Computed values

Crystal  Space group  Method  ρ_calc [g/cc]  E_compound − E_competing phases [meV atom⁻¹]  Cohesive energy (E_coh) [eV per atom]  experiment
chromium(VI) oxide  Ama2, no. 40  r²SCAN  2.82  38  4.64  density 2.81 g/cm³ (orthorhombic), cohesive energy 1733.6 kJ/mol (standard enthalpy of atomisation at 298 K)